DFT results

An In atom (bonded to 5 O; 2.94 Å from the defect) at an O vacancy with one H 2.6 Å away (charge -1; as H on metal; the missing O was bonded to 3 In; the metals nearest to the vacant site are In at 1.9 Å, In at 2.2 Å, In at 2.3 Å, In at 2.9 Å and Zn at 3.2 Å) in amorphous In-Ga-Zn-O (In:Ga:Zn = 10:1:1) was studied in HSE06 on r2SCAN geometries (remark: such values missed their lab check, which had only other elements; a learned potential made the glass; it may ionize in a larger cell; metals trap two of the electrons, and in HSE06 such forms are almost never as stable as charge +1), where its ¹¹⁵In nuclear quadrupole coupling constant (C_Q) equals -194 MHz.
An In atom (bonded to 5 O at 2.06 to 2.24 Å) in amorphous In-Ga-Zn-O (In:Ga:Zn = 3:1:1) (defect-free, melt-quenched sample 5) was studied in DFT (r2SCAN) (remark: such values missed their lab check, which had only other elements; a learned potential made the glass), where its ¹¹⁵In nuclear quadrupole coupling constant (C_Q) equals -173 MHz and its EFG asymmetry parameter η equals 0.08.
Within HSE06 on r2SCAN geometries, an In atom (bonded to 4 O and 1 H; to 5 O without the defect; 1.92 Å from the defect) at an O vacancy with one H 3.6 Å away (charge -1; as H on metal; the missing O was bonded to 1 In and 3 Zn; the metals nearest to the vacant site are In at 2.0 Å, Zn at 2.1 Å, In at 2.4 Å, In at 2.6 Å and Zn at 3.1 Å) in a-In-Zn-O (cation ratio In:Zn = 1:1) (remark: such values missed their lab check, which had only other elements; a learned potential made the glass; it may ionize in a larger cell; metals trap two of the electrons, and in HSE06 such forms are almost never as stable as charge +1) is found to have a ¹¹⁵In nuclear quadrupole coupling constant (C_Q) of 153 MHz.
Within HSE06 on r2SCAN geometries, an In atom (with a share of the trapped electrons; neighbours O at 2.07, 2.22, 2.23 and 2.34 Å; H at 1.70 Å; nearest metal Ga at 2.88 Å; 1.7 Å from the defect) at an O vacancy with one H 2.3 Å away (charge -1; as H on metal; the missing O was bonded to 4 In; the metals nearest to the vacant site are Ga at 1.6 Å, In at 2.2 Å, In at 2.3 Å, In at 2.6 Å and In at 3.7 Å) in amorphous In-Ga oxide (In:Ga = 3:1) (remark: such values missed their lab check, which had only other elements; a learned potential made the glass; it may ionize in a larger cell; metals trap two of the electrons, and in HSE06 such forms are almost never as stable as charge +1) is found to have a ¹¹⁵In nuclear quadrupole coupling constant (C_Q) of -524 MHz and an EFG asymmetry parameter η of 0.45.
Within DFT (r2SCAN), an In atom (bonded to 5 O at 2.08 to 2.22 Å) in a-In-Ga-O (cation ratio In:Ga = 2:1) (defect-free, melt-quenched sample 7) (remark: such values missed their lab check, which had only other elements; a learned potential made the glass) is found to have a ¹¹⁵In nuclear quadrupole coupling constant (C_Q) of 81 MHz and an EFG asymmetry parameter η of 0.33.
Within DFT (r2SCAN), an In atom (bonded to 6 O; 2.58 Å from the defect) at interstitial H (charge +1; as a hydroxyl; nearest metals Zn at 2.5 Å, In at 2.6 Å, Zn at 2.6 Å, Zn at 2.6 Å and In at 3.0 Å) in a-In-Zn-O (cation ratio In:Zn = 1:2) (remark: such values missed their lab check, which had only other elements; a learned potential made the glass; includes a lasting rearrangement of the glass) is found to have a ¹¹⁵In nuclear quadrupole coupling constant (C_Q) of -259 MHz and an EFG asymmetry parameter η of 0.37.
Within DFT (r2SCAN), an In atom (bonded to 5 O; 2.40 Å from the defect) at an O vacancy (charge +2; the missing O was bonded to 3 In and 1 Zn; nearest metals In at 2.0 Å, Zn at 2.3 Å, In at 2.4 Å, In at 2.7 Å and In at 3.5 Å) in a-In-Zn-O (cation ratio In:Zn = 1:3) (remark: such values missed their lab check, which had only other elements; a learned potential made the glass; includes a lasting rearrangement of the glass) is found to have a ¹¹⁵In nuclear quadrupole coupling constant (C_Q) of 258 MHz and an EFG asymmetry parameter η of 0.54.
Within HSE06 on r2SCAN geometries, an In atom (bonded to 6 O at 2.17 to 2.29 Å) in a-In-Zn-O (cation ratio In:Zn = 2:1) (defect-free, melt-quenched sample 3) (remark: such values missed their lab check, which had only other elements; a learned potential made the glass) is found to have a ¹¹⁵In nuclear quadrupole coupling constant (C_Q) of 143 MHz.
An In atom (bonded to 6 O at 2.07 to 2.39 Å) (the higher in coupling of 2 such) in amorphous In-Zn oxide (In:Zn = 5:1) (defect-free, quenched sample 3) was studied in HSE06 on r2SCAN geometries (remark: such values missed their lab check, which had only other elements; a learned potential made the glass; the sign means little, as η is near 1), where its ¹¹⁵In nuclear quadrupole coupling constant (C_Q) equals -95 MHz.
Within HSE06 on r2SCAN geometries, an In atom (bonded to 6 O at 2.10 to 2.55 Å) in a-InGaZnO4 (cooling rate 3 K/ps) (defect-free, melt-quenched sample 6) (remark: such values missed their lab check, which had only other elements; a learned potential made the glass; the sign means little, as η is near 1) is found to have a ¹¹⁵In nuclear quadrupole coupling constant (C_Q) of -264 MHz.
An In atom (bonded to 5 O; 3.57 Å from the defect) at an O vacancy holding one H (charge +1; as H on metal; the missing O was bonded to 1 In and 2 Ga; nearest metals Ga at 1.9 Å, In at 2.3 Å, Ga at 2.8 Å, In at 3.5 Å and In at 3.6 Å) in a-In-Ga-O (cation ratio In:Ga = 1:1) was studied in HSE06 on r2SCAN geometries (remark: such values missed their lab check, which had only other elements; a learned potential made the glass), where its ¹¹⁵In nuclear quadrupole coupling constant (C_Q) equals 438 MHz.
Within LAK on r2SCAN geometries, an In atom (bonded to 5 O; 3.31 Å from the defect) at an O vacancy holding two H (charge 0; as two H on metals; the missing O was bonded to 1 In and 2 Zn; nearest metals Zn at 1.9 Å, In at 2.1 Å, Zn at 2.1 Å, Zn at 2.8 Å and Zn at 3.0 Å) in amorphous In-Ga-Zn-O (In:Ga:Zn = 5:1:6) (remark: such values missed their lab check, which had only other elements; a learned potential made the glass; includes a lasting rearrangement of the glass) is found to have a ¹¹⁵In nuclear quadrupole coupling constant (C_Q) of 101 MHz.
Within HSE06 on r2SCAN geometries, an In atom (bonded to 5 O and 1 H; to 6 O without the defect; 1.87 Å from the defect) at interstitial H (charge -1; as H on metal; nearest metals Zn at 1.6 Å, In at 1.9 Å, Ga at 2.5 Å, Ga at 3.0 Å and Ga at 3.4 Å) in amorphous In-Ga-Zn-O (In:Ga:Zn = 1:1:2) (remark: such values missed their lab check, which had only other elements; a learned potential made the glass; usually not the lowest form at this charge; includes a lasting rearrangement of the glass) is found to have a ¹¹⁵In nuclear quadrupole coupling constant (C_Q) of -202 MHz.
Within HSE06 on r2SCAN geometries, an In atom (bonded to 5 O; 3.38 Å from the defect) at interstitial H (charge +1; as a hydroxyl; nearest metals Zn at 2.5 Å, In at 2.7 Å, Zn at 2.7 Å, In at 2.8 Å and Ga at 3.1 Å) in amorphous In-Ga-Zn oxide (In:Ga:Zn = 2:3:1) (remark: such values missed their lab check, which had only other elements; a learned potential made the glass; includes a lasting rearrangement of the glass) is found to have a ¹¹⁵In nuclear quadrupole coupling constant (C_Q) of 241 MHz.
An In atom (bonded to 6 O; 3.70 Å from the defect) at interstitial H (charge -1; as H on metal; nearest metals In at 1.8 Å, In at 2.7 Å, Zn at 2.8 Å, Zn at 2.9 Å and Zn at 3.5 Å) in amorphous In-Ga-Zn-O (In:Ga:Zn = 2:1:1) was studied in DFT (r2SCAN) (remark: such values missed their lab check, which had only other elements; a learned potential made the glass; usually not the lowest form at this charge), where its ¹¹⁵In nuclear quadrupole coupling constant (C_Q) equals -48 MHz and its EFG asymmetry parameter η equals 0.67.
Within DFT (r2SCAN), an In atom (bonded to 6 O; 3.31 Å from the defect) at an O vacancy (charge 0; the missing O was bonded to 1 In, 1 Ga and 1 Zn; nearest metals In at 1.8 Å, Ga at 2.5 Å, Zn at 2.6 Å, Zn at 2.7 Å and In at 3.3 Å) in amorphous In-Ga-Zn-O (In:Ga:Zn = 3:2:1) (remark: such values missed their lab check, which had only other elements; a learned potential made the glass; it may ionize in a larger cell; the sign means little, as η is near 1) is found to have a ¹¹⁵In nuclear quadrupole coupling constant (C_Q) of 179 MHz and an EFG asymmetry parameter η of 0.93.